H interstitial near the amorphous Al2O3/amorphous InGa3Zn2O8 interface, d = 1.9 Å from interface 1 into a-Al2O3, bonding: 1 O (q = +1), 1 Ga (q = -1) by r2SCAN (remark: one site in one model; one charge is only metastable; the H stays a proton, with its electrons on the stack's own atoms; the same calculation in HSE06 missed its lab check) -> (+1/0) charge transition level above the VBM of amorphous InGa3Zn2O8 2.91 eV